First-principles data

compound & space group & case & functional & remark & result \\
\hline
zero-bias MIM junction of FE Hf$_{0.5}$Zr$_{0.5}$O$_{2}$(001) (Pca2_1) with W(110) on both sides & - & 8 cation planes thick, ordered alloy, bcc W strained to fit the film, abrupt single-domain model, polarization counted from cubic fluorite, with Nb in place of all the outermost cations and 1/2 O added for each outermost cation at its top interface, polarized toward the top interface & TASK on r2SCAN+rVV10 geometries & not checked against measurements & Φ$_{n}$(top interface) − Φ$_{n}$(stoichiometric top interface) -0.40 eV \\
dissociation of adsorbed MoOCl$_{4}$ into adsorbed MoCl$_{4}$ and O on H-precovered Mo(321) (10.8 H atoms per nm²) & - & surface cell area 1.11 nm² & harmonic transition-state theory on optB88-vdW//rev-vdW-DF2 & the same calculation in rev-vdW-DF2 missed its lab check on clean surfaces' barriers; it may split as it lands; the barrier may be too high, as the path starts above the reactants' lowest state; the layer rearranges into a higher form than its reference, and a lower one may exist; may be too fast, as any rise to the separated fragments isn't counted; further bonds break past the saddle & log10(k$_{f}$/s⁻¹) at 200 °C 9.0; log10(k$_{f}$/s⁻¹) at 300 °C 9.6; log10(k$_{f}$/s⁻¹) at 400 °C 10.1 \\
alpha-quartz silica & No. 154 & zirconium-carbon pair (Zr$_{\mathrm{Si}}$–C$_{\mathrm{Si}}$), charge 0, atom: O with 1 C at 1.36 Å and 1 Zr at 1.97 Å, 1.4 Å from the defect & PBEsol ΔSCF on r2SCAN geometries & such values missed their lab check & O 1s core-level shift relative to the perfect crystal -0.48 eV \\
gas-phase dissociation In(OiPr)3 → In(OiPr)2 + OiPr & - & - & r2SCAN-D4//ωB97X-D3(BJ) & not checked against measurements & dissociation energy at 0 K 2.82 eV \\
an O vacancy near the interface of amorphous ZrO2 on amorphous Al2O3 & - & 3.1 Å into the amorphous Al2O3 from interface 2, at a site bonded to 3 Al, Fermi level at the VBM of amorphous ZrO2, against O2 molecules & DFT-HSE06 & one site in one model; the defect moves or rebonds away from this site; not converged with the cell's size; a lower structure may be missing; not checked against measurements & defect formation energy E$_{f}$ for q = +2 -2.40 eV \\
amorphous InGaZnO$_{4}$ quenched at 270 K/ps & - & O atom (bonded to 1 In, 1 Ga and 1 Zn; 3.56 Å from the defect) at an O vacancy (charge +2; the missing O was bonded to 1 In, 1 Ga and 1 Zn; nearest metals Zn at 2.0 Å, In at 2.3 Å, Ga at 2.5 Å, Zn at 3.1 Å and In at 3.3 Å) & HSE06 on r2SCAN geometries & such values missed their lab check; a learned potential made the glass & ¹⁷O quadrupole coupling C_Q (eQV_zz/h) 4.83 MHz \\
reaction Ta((CH3)3CN)* → Ta(CH3C(CH2)(CH3)N)* + H* on Si-terminated TaSi2(10-12) & - & - & rev-vdW-DF2 & the barrier may be too low, as DFT didn't follow the whole path & transition-state C–H bond length for the bond being broken 1.72 angstrom; TS imaginary mode frequency with a frozen slab (absolute value) 949 1/cm; Bader charge on the adsorbate in the transition state (net) -0.50 e; zero-point energy correction to the forward activation energy -0.18 eV \\
gaseous AlMe2⁺ & - & singlet, cation of: dimethylaluminium & ωB97X-D3(BJ) & - & center-to-ligand Al-C separation 1.903 angstrom; angle between two Al–C bonds 180 ° \\
SV$_{3}$ & No. 121 & geometry optimized at the r²SCAN level & DFT-HSE06 & - & ⟨v$_{F}$⟩ 2.46 ×10⁵ m/s \\
(0001) surface of β-Si$_{3}$N$_{4}$ with NH$_{2}$ and NH coverages of 6.0 and 6.0 nm⁻² & - & Al atom (bonded to 2 C and Cl, and to N of the surface) of intact adsorbed AlMe2Cl, adsorbed at an areal density of 0.67/nm² & PBEsol ΔSCF on r2SCAN+rVV10 geometries & its lab check passed, but had no case like this; its calibration, in a metal, may not carry over & Al 2p3/2 BE (vs. E$_{vac}$ of the adsorbate-free surface, one-point calibration to experiment) 76.91 eV \\
tantalum carbide & No. 225 & V_Ta–Cl complex & PBEsol on rescaled r2SCAN geometries & not checked against measurements; the small cell strains the interstitial, raising its energy & log10 of the vacancy concentration per host atom required to trap 50% of the Cl at 100 °C -72.9; log10 of the vacancy concentration per host atom required to trap 50% of the Cl at 400 °C -40.7; log10 of the vacancy concentration per host atom required to trap 50% of the Cl at 800 °C -25.8 \\
calcium- and hafnium-codoped wurtzite Al$_{0.67}$Sc$_{0.33}$N, with 2.08% and 2.08% of cation sites occupied, respectively & - & fully relaxed Al$_{30}$Sc$_{16}$HfCaN$_{48}$ supercell, one special quasi-random structure & DFT (LDA) & - & v$_{L}$ along c at constant D 8.16 km/s \\
AlF$_{3}$ adsorbed on the Rh(111) surface & - & - & optB88-vdW//rev-vdW-DF2 & the same calculation in rev-vdW-DF2 missed its lab check on binding energies & harmonic Gibbs free energy of adsorption at 10 Pa and 200 °C -0.13 eV; harmonic Gibbs free energy of adsorption at 10 Pa and 300 °C 0.11 eV; harmonic Gibbs free energy of adsorption at 10 Pa and 400 °C 0.34 eV \\
amorphous multicomponent oxide with In, Ga and Zn cations in a mole ratio of 2:3:1 & - & O atom (bonded to 1 In and 2 Ga at 1.84 to 2.41 Å), quenched sample no. 2, free of defects & DFT-r2SCAN & such values missed their lab check; a learned potential made the glass & ¹⁷O quadrupole coupling C_Q (eQV_zz/h) 4.11 MHz; EFG asymmetry parameter η 0.78 \\
Si–N bond cleavage by F⁻ in the silicon nitride cluster model SiF$_{3}$-NH$_{2}$ in aqueous solution & - & 3 additional explicit water molecules, 1 M etchant, associative mechanism & r2SCAN-D4/SMD//B3LYP-D4 & this method missed its lab check; rough, as its top isn't a saddle; ωB97M-V's Si-N barriers are far below those from measured etch rates & free energy of activation ΔG$_{act}$ (25 °C, max. rise from reactants or any prior minimum) 38.2 kJ mol⁻¹; log10 of the pseudo-first-order Eyring rate constant per bond in s⁻¹ at 25 °C and 1 mol/L etchant 6.1 \\
amorphous Ta$_{2}$O$_{5}$ film surface with an areal OH density of 4.7/nm² & - & reaction O-H* + MoOF4 → O-MoOF3* + HF, 1.27 nm² supercell & rev-vdW-DF2//r2SCAN+rVV10 & r2SCAN+rVV10 missed its lab check on barriers; a lower path may exist; a proton moves first, over the path's highest saddle; one patch of a glass that a learned potential made; the slab has a lower form & transition-state energy (relative to the separated reactants, after a proton's move) -1.04 eV; transition-state energy of a proton's move on adsorption (relative to the separated reactants) -1.05 eV \\
pristine Ru(0001) & - & reaction Ru(EtCp)(dmpd) → C14H19Ru* + H* (by C-H scission; Ru(EtCp)(dmpd) = (2,4-dimethylpentadienyl)(ethylcyclopentadienyl)ruthenium) at a full inhibitor layer of pyridine (bound by pyridine → pyridine*; 2.5 per nm²), less one molecule per cell,, 1.57 nm² supercell & r2SCAN+rVV10 & not checked against measurements & reaction energy to the adsorbed products, relative to the separated reactants -1.83 eV \\
hydroxylated rutile SnO2(110), with 4.7 terminal OH and 4.7 bridging OH per nm², after replacing 0.8 OH per nm² by F & - & 1.29 nm² cell & r2SCAN+rVV10 & from a provisional projection; sensitive to the slab's thickness & mean F-Sn ICOHP for added F bonded to 1 Sn -5.07 eV; ICOBI bond index of the F–Sn bonds, averaged over added F with Sn coordination number 1 0.47 \\
gaseous ZnH(OtBu) & - & name: (tert-butoxo)hydridozinc & ωB97M-V//ωB97X-D3(BJ) & not checked against measurements & IE_v 9.32 eV; adiabatic IP 8.89 eV \\
the gas-phase dissociative electron attachment e⁻ + SnMe(NMe2)3 → SnMe(NMe2)2⁻ + NMe2 & - & - & B2GP-PLYP-D3(BJ)//ωB97X-D3(BJ) & not checked against measurements & E$_{th}$ (thermochemical, 0 K) 0.61 eV \\
amorphous multicomponent oxide with In, Ga and Zn cations in a mole ratio of 3:2:1 & - & Ga atom (bonded to 5 O; 3.82 Å from the defect) at an O vacancy (charge +2; the missing O was bonded to 4 In; nearest metals In at 2.4 Å, In at 2.6 Å, In at 2.6 Å, In at 2.7 Å and Ga at 3.8 Å) & DFT-r2SCAN & not checked against measurements; a learned potential made the glass; without the cell's charged background, about 0.2 eV higher per unit of positive charge; with the core hole its sign may differ & initial-state ΔBE(Ga 1s) vs. the Ga mean in the defect-free film -0.13 eV; change in the atom's initial-state Ga 1s binding energy on introducing the defect 0.06 eV \\
Si(100)-(2×1), with one OH and one H on each dimer, and every OH on the same side of the row & - & reacted CF2 (turned into CHF2 (with H from the slab, on O)), coverage 0.85 per nm² & r2SCAN on r2SCAN+rVV10 geometries & other products may be lower & ΔVL on adsorption with respect to the adsorbate-free substrate 0.49 eV \\
VO$_{2}$⁺ + OH + 2e⁻ channel in electron ionization of gas-phase VO$_{2}$(OH) & - & - & CCSD(T)//ωB97X-D3(BJ) & not checked against measurements; some of this molecule's thresholds have a large triples correction & E$_{th}$ (thermochemical, 0 K) 13.17 eV \\
reaction cyclo[CCCHCHCHCH]* → CCHCHCHCHC* on Si-terminated TiSi(210) (axes b < c < a) & - & - & optB88-vdW//rev-vdW-DF2 & not checked against measurements & reaction energy with each species adsorbed separately -0.04 eV \\